DFT results

| compound | space group | measured | method | result |
|---|---|---|---|---|
| silicon dioxide | C2/m | SiO2 (hexagonal quartz-like): density = 2.65 g/cm³; SiO2 (phase not stated): cohesive energy = 6.25 eV per atom (from heats of formation and atomization) | r2SCAN+rVV10 | D_calc 1.84 g/cm^3; decomposition energy ΔE_d (compound minus competing phases) 42 meV atom⁻¹; cohesive energy (E_coh) 6.52 eV atom⁻¹ |
| Ti2BC | C2/m | - | DFT-r2SCAN | D_calc 4.58 g/cm^3; decomposition energy ΔE_d (compound minus competing phases) 21 meV atom⁻¹; cohesive energy (E_coh) 6.74 eV atom⁻¹; N(E_F) 0.25 per eV per atom |